PBE+D3(BJ) run on Pt2S2SeTe (space group P3m1) finished: crystallographic density Dx = 9.156 g/cm³, mean distance to the closest neighbouring atom = 2.526 Å, unit-cell parameter a = 3.570 Å, c-axis length = 21.72 Å, mean distance d_avg of the 6 nearest atoms from the Pt site = 2.547 Å
DFT (PBE) run on CaZrP2 (space group R-3m) finished: crystallographic density Dx = 3.782 g/cm³, mean distance to the closest neighbouring atom = 2.723 Å, unit-cell parameter a = 3.849 Å, c-axis length = 19.84 Å, mean distance d_avg of the 6 nearest atoms from the P site = 2.773 Å
r2SCAN meta-GGA run on Hf2SnO6 (space group P-3m1) finished: crystallographic density Dx = 9.826 g/cm³, mean distance to the closest neighbouring atom = 2.176 Å, unit-cell parameter a = 3.539 Å, c-axis length = 8.905 Å, mean distance d_avg of the 8 nearest atoms from the Sn site = 2.196 Å
DFT (PBE) run on CsCl-type thallium iodide finished: crystallographic density Dx = 6.989 g/cm³, mean distance to the closest neighbouring atom = 3.711 Å, unit-cell parameter a = 4.286 Å, mean distance d_avg of the 8 nearest atoms from the I site = 3.711 Å; vs observed: density 7.37 g/cm³ (high-temperature cubic, powder, 293 K, X-ray density, X-ray diffraction), a = 4.2 Å (cP2)
DFT (PBE) run on YGaAl2O6 (space group R32), R32 order with 0% unlike pairs finished: crystallographic density Dx = 4.903 g/cm³, mean distance to the closest neighbouring atom = 1.948 Å, unit-cell parameter a = 5.151 Å, c-axis length = 27.29 Å
DFT (PBEsol) run on Fe4Mn (space group Fmmm) finished: crystallographic density Dx = 8.576 g/cm³, mean distance to the closest neighbouring atom = 2.403 Å, unit-cell parameter a = 2.773 Å, lattice parameter b = 3.926 Å, c-axis length = 19.80 Å, mean distance d_avg of the 8 nearest atoms from the Mn site = 2.405 Å
DFT (PBEsol) run on CaSnTi2O6 (space group Pmm2) finished: crystallographic density Dx = 4.514 g/cm³, mean distance to the closest neighbouring atom = 1.943 Å, unit-cell parameter a = 3.683 Å, lattice parameter b = 7.540 Å, c-axis length = 4.644 Å, mean distance d_avg of the 4 nearest atoms from the Sn site = 2.270 Å
DFT (PBEsol) run on HfSi4C5 (space group I-4) finished: crystallographic density Dx = 5.164 g/cm³, mean distance to the closest neighbouring atom = 1.915 Å, unit-cell parameter a = 7.066 Å, c-axis length = 4.520 Å, mean distance d_avg of the 4 nearest atoms from the Hf site = 2.138 Å
DFT (PBE) run on Sr2ZrNbO6 (space group I4/m) finished: crystallographic density Dx = 5.485 g/cm³, mean distance to the closest neighbouring atom = 2.167 Å, unit-cell parameter a = 5.768 Å, c-axis length = 8.287 Å, minimum Nb–neighbor distance d_min = 2.033 Å
DFT (PBEsol) run on Pd3AgCuIn (space group P3m1) finished: crystallographic density Dx = 11.03 g/cm³, mean distance to the closest neighbouring atom = 2.656 Å, unit-cell parameter a = 4.406 Å, c-axis length = 5.423 Å, d_avg (Pd site to first-shell neighbours) = 2.837 Å
DFT (PBEsol) run on MgScSe2I (space group P2/m) finished: crystallographic density Dx = 4.329 g/cm³, mean distance to the closest neighbouring atom = 2.659 Å, unit-cell parameter a = 4.407 Å, lattice parameter b = 3.856 Å, c-axis length = 8.237 Å, lattice angle β of the conventional cell = 104.0 deg
r2SCAN+D3(BJ) run on WC-type molybdenum mononitride finished: crystallographic density Dx = 9.114 g/cm³, mean distance to the closest neighbouring atom = 2.175 Å, unit-cell parameter a = 2.855 Å, c-axis length = 2.838 Å, minimum Mo–neighbor distance d_min = 2.175 Å; vs observed: a = 2.87, c = 2.81 Å (Bh); MoN (hexagonal): density 9.18 g/cm³ (theoretical (full) density)